| formula | symmetry | case | method | result |
|---|---|---|---|---|
| TlMoOCl4 | - | P substitutional on O (P_O) in a sheet, substituted fraction x = 1/4 | DFT-HSE06 | theoretical maximum gap around the Fermi energy 2.084 eV; theoretical HOMO-LUMO energy gap ΔEHL 2.084 eV; total spin magnetic moment of the cell 3 Bohr magnetons; largest atomic spin magnetic moment 0.472 Bohr magnetons |
| A15 Nb3Pt | Pm-3n | Cr substituting for Pt, 1 in 8 | DFT-r2SCAN | electronic DOS in a window of about ±0.4 eV centered on the Fermi energy 0.928 states/eV per atom |